DFT results

NH(ads) on Cu(111), 0.9 nm² cell; r2SCAN+rVV10//rev-vdW-DF2 (remark: the surface itself rearranges; at best metastable in rev-vdW-DF2; may be far too high, as forms that rebuild the surface were set aside); mean formation energy per adsorbate (10.0 per nm², against NH3(g) and H2(g)) 1.14 eV; mean formation energy per adsorbate (11.1 per nm², against NH3(g) and H2(g)) 1.30 eV
CH₃CH(CH₃)O-covered Al-terminated γ-TiAl(110), 1.37 nm² cell; r2SCAN+rVV10//rev-vdW-DF2 (remark: not checked against measurements; the surface itself rearranges; may be far too high, as forms that rebuild the surface were set aside; the slab's lower magnetic state isn't used); mean formation energy per adsorbate (7.3 per nm², against CH4(g), H2O(g) and H2(g)) 1.90 eV
atomic Al adsorbed on Al/Ru-terminated RuAl(110), 1.01 nm² cell; optB88-vdW//rev-vdW-DF2 (remark: not checked against measurements); mean formation energy per adsorbate (1.0 per nm², against Al(s)) -0.93 eV; mean formation energy per adsorbate (3.9 per nm², against Al(s)) -0.97 eV; mean formation energy per adsorbate (5.9 per nm², against Al(s)) -0.96 eV; mean formation energy per adsorbate (7.9 per nm², against Al(s)) -0.98 eV; mean formation energy per adsorbate (8.9 per nm², against Al(s)) -0.91 eV; mean formation energy per adsorbate (9.9 per nm², against Al(s)) -0.86 eV
B/Co(0001) adlayer system with atomic B, 0.85 nm² cell; rev-vdW-DF2 (remark: not checked against measurements; lies above a mixture of thinner and denser layers in rev-vdW-DF2); mean formation energy per adsorbate (4.7 per nm², against BH3(g) and H2(g)) -0.91 eV; mean formation energy per adsorbate (7.1 per nm², against BH3(g) and H2(g)) -1.06 eV
adlayer of atomic Ti on Si/Ti-terminated C54-TiSi2(131) (axes a < b < c), 1.11 nm² cell; RPBE//rev-vdW-DF2 (remark: not checked against measurements; the surface itself rearranges; lies above a mixture of thinner and denser layers in rev-vdW-DF2; the program warned about an electronic state); mean formation energy per adsorbate (5.4 per nm², against Ti(s)) 0.24 eV; mean formation energy per adsorbate (7.2 per nm², against Ti(s)) 0.23 eV
CH* on Ru/Si-terminated RuSi(110) (CsCl-type), 0.97 nm² cell; r2SCAN+rVV10//rev-vdW-DF2 (remark: not checked against measurements); mean formation energy per adsorbate (1.0 per nm², against CH4(g) and H2(g)) 1.68 eV; mean formation energy per adsorbate (4.1 per nm², against CH4(g) and H2(g)) 1.51 eV; mean formation energy per adsorbate (6.2 per nm², against CH4(g) and H2(g)) 1.53 eV; mean formation energy per adsorbate (8.2 per nm², against CH4(g) and H2(g)) 1.62 eV; mean formation energy per adsorbate (9.3 per nm², against CH4(g) and H2(g)) 1.70 eV; mean formation energy per adsorbate (10.3 per nm², against CH4(g) and H2(g)) 1.74 eV
SiH(ads) on Ru(101̄5), 1.35 nm² cell; r2SCAN+rVV10//rev-vdW-DF2; mean formation energy per adsorbate (0.7 per nm², against SiH4(g) and H2(g)) -2.76 eV; mean formation energy per adsorbate (5.9 per nm², against SiH4(g) and H2(g)) -2.47 eV; mean formation energy per adsorbate (8.9 per nm², against SiH4(g) and H2(g)) -2.19 eV; mean formation energy per adsorbate (10.3 per nm², against SiH4(g) and H2(g)) -2.13 eV; mean formation energy per adsorbate (11.8 per nm², against SiH4(g) and H2(g)) -2.07 eV; mean formation energy per adsorbate (13.3 per nm², against SiH4(g) and H2(g)) -1.86 eV
NH(ads) on Pt(111), 1.29 nm² cell; rev-vdW-DF2; mean formation energy per adsorbate (0.8 per nm², against NH3(g) and H2(g)) 0.19 eV; mean formation energy per adsorbate (2.3 per nm², against NH3(g) and H2(g)) 0.27 eV; mean formation energy per adsorbate (4.7 per nm², against NH3(g) and H2(g)) 0.51 eV; mean formation energy per adsorbate (7.0 per nm², against NH3(g) and H2(g)) 0.77 eV; mean formation energy per adsorbate (14.8 per nm², against NH3(g) and H2(g)) 1.96 eV
EtCp/CoAl(110) (Al/Co-terminated), 1.6 nm² cell; RPBE//rev-vdW-DF2 (remark: not checked against measurements; lies above a mixture of thinner and denser layers in rev-vdW-DF2); mean formation energy per adsorbate (3.1 per nm², against CH4(g) and H2(g)) 8.61 eV
Al/Mo(110) adlayer system with atomic Al, 1.12 nm² cell; r2SCAN+rVV10//rev-vdW-DF2 (remark: not checked against measurements; lies above a mixture of thinner and denser layers in rev-vdW-DF2); mean formation energy per adsorbate (3.6 per nm², against Al(s)) -0.79 eV; mean formation energy per adsorbate (5.3 per nm², against Al(s)) -0.83 eV; mean formation energy per adsorbate (7.1 per nm², against Al(s)) -0.88 eV; mean formation energy per adsorbate (8.9 per nm², against Al(s)) -0.90 eV
an adlayer of CHC on Si-terminated tetragonal MoSi2(112), 1.24 nm² cell; rev-vdW-DF2 (remark: not checked against measurements; the surface itself rearranges); mean formation energy per adsorbate (0.8 per nm², against CH4(g) and H2(g)) 2.40 eV; mean formation energy per adsorbate (2.4 per nm², against CH4(g) and H2(g)) 2.57 eV; mean formation energy per adsorbate (4.8 per nm², against CH4(g) and H2(g)) 2.90 eV; mean formation energy per adsorbate (5.6 per nm², against CH4(g) and H2(g)) 2.92 eV; mean formation energy per adsorbate (7.3 per nm², against CH4(g) and H2(g)) 3.04 eV; mean formation energy per adsorbate (8.1 per nm², against CH4(g) and H2(g)) 3.10 eV
atomic nitrogen adsorbed as a layer on Co/Si-terminated CoSi₂(110), 1.21 nm² cell; r2SCAN+rVV10//rev-vdW-DF2 (remark: not checked against measurements; the surface itself rearranges; lies above a mixture of thinner and denser layers in rev-vdW-DF2; may be too high, as it was run without spin; may be far too high, as forms that rebuild the surface were set aside); mean formation energy per adsorbate (9.9 per nm², against N2(g)) -0.65 eV
an adlayer of OH on Si-terminated tetragonal WSi2(112), 1.24 nm² cell; r2SCAN+rVV10//rev-vdW-DF2 (remark: not checked against measurements; the surface itself rearranges; at best metastable in rev-vdW-DF2; lies above a mixture of thinner and denser layers in rev-vdW-DF2); mean formation energy per adsorbate (12.9 per nm², against H2O(g) and H2(g)) -1.11 eV
an adlayer of iPr-amd on Ni(111), 1.32 nm² cell, iPr-amd: N,N'-diisopropylacetamidinate; r2SCAN+rVV10//rev-vdW-DF2 (remark: not checked against measurements); mean formation energy per adsorbate (0.8 per nm², against CH4(g), NH3(g) and H2(g)) 5.82 eV; mean formation energy per adsorbate (1.5 per nm², against CH4(g), NH3(g) and H2(g)) 5.98 eV
Al-terminated Al₃Ta(110) with an adlayer of O atoms, 1.4 nm² cell; r2SCAN+rVV10//rev-vdW-DF2 (remark: not checked against measurements; the surface itself rearranges; lies above a mixture of thinner and denser layers in rev-vdW-DF2; may be far too high, as forms that rebuild the surface were set aside); mean formation energy per adsorbate (17.2 per nm², against O2(g)) -4.28 eV
OH adlayer on the Si/Ti-terminated Ti₅Si₃(0001) surface, 1.44 nm² cell; rev-vdW-DF2 (remark: not checked against measurements; the surface itself rearranges); mean formation energy per adsorbate (8.3 per nm², against H2O(g) and H2(g)) -1.36 eV; mean formation energy per adsorbate (12.5 per nm², against H2O(g) and H2(g)) -1.13 eV